According to PBE+U, NaLiCoAlO4 [Cm] (remark: doubtful: it includes the strain energy of another functional's geometry) has an E_mix (ref. Na2CoAlO4 and Li2CoAlO4, both C2/m) of 21.45 meV atom⁻¹.